* Hf2ZrNbN4 (P2/m), -1.2% biaxial strain in the (001) plane: SevenNet-0 (machine-learned potential) total energy per atom referenced to zero strain 3.088 meV/atom, average in-plane normal stress (+ tensile, − compressive) -3.655 GPa
* monoclinic HfNb2MoN4 (No. 10), +3% equibiaxial strain in (001): MACE-MPA-0 (machine-learned potential) total energy per atom referenced to zero strain 28.13 meV/atom, average in-plane normal stress (+ tensile, − compressive) 12.14 GPa
* rhombohedral BiSbTe3 (No. 160), biaxially strained by -2.25% in the (0001) plane, cell otherwise fixed: CHGNet 0.3.0+D3(BJ) (machine-learned potential) total energy per atom referenced to zero strain 8.866 meV/atom, average in-plane normal stress (+ tensile, − compressive) -2.127 GPa
* trigonal SrMn2As2 (No. 164), +2% equibiaxial strain in (0001): PET-OMat-S (machine-learned potential) (remark: not the ground state) total energy per atom referenced to zero strain 3.616 meV/atom, average in-plane normal stress (+ tensile, − compressive) 1.346 GPa
* trigonal MgCdZnS3 (No. 156), -1.2% equibiaxial strain in (0001): PET-OMat-S+D3(BJ) (machine-learned potential) total energy per atom referenced to zero strain 2.112 meV/atom, average in-plane normal stress (+ tensile, − compressive) -1.306 GPa
* CdI2-type magnesium iodide, -0.8% equibiaxial strain in (0001): optB88-vdW total energy per atom referenced to zero strain 0.726 meV/atom, average in-plane normal stress (+ tensile, − compressive) -0.453 GPa
* cubic BST50 (No. 225), -2.4% equibiaxial strain in (110): CHGNet 0.3.0 (machine-learned potential) total energy per atom referenced to zero strain 14.70 meV/atom, average in-plane normal stress (+ tensile, − compressive) -8.006 GPa
* rhombohedral CePbAl2O6 (No. 155), biaxially strained by -3.6% in the (0001) plane, cell otherwise fixed: PBE total energy per atom referenced to zero strain 44.92 meV/atom, average in-plane normal stress (+ tensile, − compressive) -18.88 GPa
* hcp nickel, -0.8% equibiaxial strain in (11-20): CHGNet 0.3.0 (machine-learned potential) total energy per atom referenced to zero strain 1.550 meV/atom, average in-plane normal stress (+ tensile, − compressive) -2.821 GPa
* tetragonal zirconium silicate (No. 141), uniaxial strain ∥ [110]: -4.5%, transverse dimensions constant: rigid-ion Morse (force field) total energy per atom referenced to zero strain 28.32 meV/atom, uniaxial stress (tension positive) -19.08 GPa
* rocksalt zirconium carbide (No. 225), +1.6% equibiaxial strain in (110): PET-MAD-S 1.6 (machine-learned potential) total energy per atom referenced to zero strain 9.480 meV/atom, average in-plane normal stress (+ tensile, − compressive) 7.134 GPa
* tetragonal ThSbTe (No. 129), biaxially strained by +2% in the (100) plane, cell otherwise fixed: r2SCAN total energy per atom referenced to zero strain 11.72 meV/atom, average in-plane normal stress (+ tensile, − compressive) 2.958 GPa